Simulation summary

compound & symmetry & system & functional & result & observed \\
\hline
CuPdAu$_{2}$Ni$_{2}$Sn$_{4}$ & P3m1 & (2+2) SL & DFT-r2SCAN & density 10.67 g/cm^3; average nearest-neighbor distance ⟨d$_{NN}$⟩ 2.643 Å; unit-cell parameter a 4.360 Å; cell parameter along the c axis 21.86 Å; mean Pd–neighbor distance (11 nearest neighbors) 2.796 Å; mean Cu–neighbor distance (11 nearest neighbors) 2.757 Å & - \\
TiMoS$_{2}$TeSe & P3m1 & (1+1) SL & r2SCAN+rVV10 & density 5.446 g/cm^3; average nearest-neighbor distance ⟨d$_{NN}$⟩ 2.498 Å; unit-cell parameter a 3.383 Å; cell parameter along the c axis 12.75 Å; mean Se–neighbor distance (3 nearest neighbors) 2.565 Å; mean Te–neighbor distance (3 nearest neighbors) 2.718 Å & - \\
YGaSi$_{2}$ & P4/mmm & - & DFT-r2SCAN & density 4.869 g/cm^3; average nearest-neighbor distance ⟨d$_{NN}$⟩ 2.951 Å; unit-cell parameter a 4.208 Å; cell parameter along the c axis 4.137 Å; mean Si–neighbor distance (12 nearest neighbors) 2.959 Å & - \\
CaPdAlSi & R3m & - & DFT-r2SCAN & density 4.075 g/cm^3; average nearest-neighbor distance ⟨d$_{NN}$⟩ 2.613 Å; unit-cell parameter a 4.237 Å; cell parameter along the c axis 15.85 Å; mean Si–neighbor distance (6 nearest neighbors) 2.641 Å & - \\
Mg$_{2}$SiGeO$_{6}$ & Amm2 & (2+2) SL & DFT-r2SCAN & density 4.738 g/cm^3; average nearest-neighbor distance ⟨d$_{NN}$⟩ 1.878 Å; unit-cell parameter a 13.59 Å; b 2.748 Å; cell parameter along the c axis 9.211 Å; mean Si–neighbor distance (6 nearest neighbors) 1.814 Å & - \\
Sc$_{4}$CuAuZnAl & R3m & (1+1) SL & DFT-r2SCAN & density 5.935 g/cm^3; average nearest-neighbor distance ⟨d$_{NN}$⟩ 2.823 Å; unit-cell parameter a 4.722 Å; cell parameter along the c axis 23.15 Å; mean Cu–neighbor distance (14 nearest neighbors) 3.066 Å; mean Au–neighbor distance (14 nearest neighbors) 3.107 Å & - \\
YLuLa$_{6}$O$_{2}$ & P4/mmm & (1+1) SL & DFT-r2SCAN & density 6.756 g/cm^3; average nearest-neighbor distance ⟨d$_{NN}$⟩ 2.801 Å; unit-cell parameter a 7.326 Å; cell parameter along the c axis 5.171 Å; mean Lu–neighbor distance (12 nearest neighbors) 3.653 Å; mean Y–neighbor distance (12 nearest neighbors) 3.669 Å & - \\
RbGaS$_{2}$ & Ama2 & - & DFT-HSE06 & density 2.762 g/cm^3; average nearest-neighbor distance ⟨d$_{NN}$⟩ 2.550 Å; unit-cell parameter a 5.964 Å; b 12.44 Å; cell parameter along the c axis 7.106 Å; mean Ga–neighbor distance (4 nearest neighbors) 2.285 Å & - \\
LaYIr$_{2}$AlGa$_{2}$ & Cm & (1+1) SL & DFT-r2SCAN & density 9.296 g/cm^3; average nearest-neighbor distance ⟨d$_{NN}$⟩ 2.677 Å; unit-cell parameter a 10.33 Å; b 4.149 Å; cell parameter along the c axis 7.230 Å; conventional unit cell angle β 116.2 ° & - \\
Ba2Ca2SeSTe2 & P-1 & 2 + 2 superlattice & DFT-r2SCAN & density 4.458 g/cm^3; average nearest-neighbor distance ⟨d$_{NN}$⟩ 3.098 Å; unit-cell parameter a 7.909 Å; b 7.911 Å; cell parameter along the c axis 9.093 Å; mean Se–neighbor distance (6 nearest neighbors) 3.171 Å & - \\
Mg4RhNiAuAg & R3m & 1 + 1 superlattice & DFT-r2SCAN & density 7.378 g/cm^3; average nearest-neighbor distance ⟨d$_{NN}$⟩ 2.669 Å; unit-cell parameter a 4.463 Å; cell parameter along the c axis 22.07 Å; mean Au–neighbor distance (14 nearest neighbors) 2.950 Å; mean Ni–neighbor distance (14 nearest neighbors) 2.898 Å & - \\
TlRbLi2TeSe & Pm & 2 + 2 superlattice & DFT-PBEsol & density 5.181 g/cm^3; average nearest-neighbor distance ⟨d$_{NN}$⟩ 2.860 Å; unit-cell parameter a 7.720 Å; b 4.605 Å; cell parameter along the c axis 9.202 Å; conventional unit cell angle β 90.04 ° & - \\
Mo$_{2}$Ni$_{3}$Pt$_{3}$ & R$\bar{3}$m & (2+2) SL & DFT-PBEsol & density 14.74 g/cm^3; average nearest-neighbor distance ⟨d$_{NN}$⟩ 2.526 Å; unit-cell parameter a 5.424 Å; cell parameter along the c axis 25.29 Å; mean Pt–neighbor distance (12 nearest neighbors) 2.724 Å; mean Ni–neighbor distance (12 nearest neighbors) 2.619 Å & - \\
LaScAg$_{2}$Cd$_{2}$P$_{4}$ & P3m1 & (1+1) SL & DFT-HSE06 & density 5.943 g/cm^3; average nearest-neighbor distance ⟨d$_{NN}$⟩ 2.654 Å; unit-cell parameter a 4.200 Å; cell parameter along the c axis 13.69 Å; mean La–neighbor distance (6 nearest neighbors) 2.970 Å; mean Sc–neighbor distance (6 nearest neighbors) 2.798 Å & - \\
CdSiAsP & I2$_{1}$2$_{1}$2$_{1}$ & (1+1) SL & DFT-HSE06 & density 4.542 g/cm^3; average nearest-neighbor distance ⟨d$_{NN}$⟩ 2.367 Å; unit-cell parameter a 5.761 Å; b 5.840 Å; cell parameter along the c axis 10.71 Å; mean P–neighbor distance (4 nearest neighbors) 2.427 Å & - \\
Cr$_{2}$Co$_{2}$AlGa & Aem2 & (2+2) SL & DFT-PBEsol & density 7.672 g/cm^3; average nearest-neighbor distance ⟨d$_{NN}$⟩ 2.419 Å; unit-cell parameter a 7.420 Å; b 3.709 Å; cell parameter along the c axis 10.02 Å; mean Al–neighbor distance (12 nearest neighbors) 2.575 Å & - \\
Cd$_{2}$In$_{2}$BiSbSe$_{2}$ & Pm & (2+2) SL & DFT-r2SCAN & density 5.931 g/cm^3; average nearest-neighbor distance ⟨d$_{NN}$⟩ 2.725 Å; unit-cell parameter a 9.047 Å; b 4.559 Å; cell parameter along the c axis 12.80 Å; conventional unit cell angle β 90.58 ° & - \\
Ru$_{3}$AsP & P$\bar{3}$m1 & (2+2) SL & DFT-r2SCAN & density 9.358 g/cm^3; average nearest-neighbor distance ⟨d$_{NN}$⟩ 2.372 Å; unit-cell parameter a 3.874 Å; cell parameter along the c axis 11.17 Å; mean P–neighbor distance (7 nearest neighbors) 2.421 Å; mean As–neighbor distance (7 nearest neighbors) 2.466 Å & - \\
TaNbSe$_{2}$S$_{2}$ & Pm & (2+2) SL & r2SCAN+D3(BJ) & density 6.562 g/cm^3; average nearest-neighbor distance ⟨d$_{NN}$⟩ 2.502 Å; unit-cell parameter a 5.917 Å; b 3.428 Å; cell parameter along the c axis 24.91 Å; conventional unit cell angle β 96.55 ° & - \\
TaNbS4 & P3m1 & 4 + 4 superlattice & r2SCAN+D3(BJ) & density 5.814 g/cm^3; average nearest-neighbor distance ⟨d$_{NN}$⟩ 2.468 Å; unit-cell parameter a 3.346 Å; cell parameter along the c axis 47.39 Å; mean Ta–neighbor distance (6 nearest neighbors) 2.465 Å; mean Nb–neighbor distance (6 nearest neighbors) 2.470 Å & - \\
Mo$_{4}$AlRuN$_{2}$ & P$\bar{6}$m2 & (1+1) SL & DFT-r2SCAN & density 8.886 g/cm^3; average nearest-neighbor distance ⟨d$_{NN}$⟩ 2.309 Å; unit-cell parameter a 2.825 Å; cell parameter along the c axis 14.60 Å; mean Ru–neighbor distance (12 nearest neighbors) 2.780 Å; mean Al–neighbor distance (12 nearest neighbors) 2.804 Å & - \\
V$_{2}$FeRu & P4/mmm & (1+1) SL & DFT-PBEsol & density 8.642 g/cm^3; average nearest-neighbor distance ⟨d$_{NN}$⟩ 2.528 Å; unit-cell parameter a 4.117 Å; cell parameter along the c axis 2.934 Å; mean Ru–neighbor distance (8 nearest neighbors) 2.528 Å; mean Fe–neighbor distance (8 nearest neighbors) 2.528 Å & - \\
Hf$_{2}$Zr$_{2}$C$_{2}$SeS & P3m1 & (2+2) SL & DFT-r2SCAN & density 8.936 g/cm^3; average nearest-neighbor distance ⟨d$_{NN}$⟩ 2.412 Å; unit-cell parameter a 3.429 Å; cell parameter along the c axis 24.62 Å; mean S–neighbor distance (6 nearest neighbors) 2.682 Å; mean Se–neighbor distance (6 nearest neighbors) 2.773 Å & - \\
B2 NiMn & - & - & DFT-PBEsol & density 7.994 g/cm^3; average nearest-neighbor distance ⟨d$_{NN}$⟩ 2.484 Å; unit-cell parameter a 2.869 Å; mean Mn–neighbor distance (12 nearest neighbors) 2.612 Å & a = 2.97 Å (β, cubic, powder, precipitate isolated from aged Fe-Ni-Mn martensite, X-ray diffraction) \\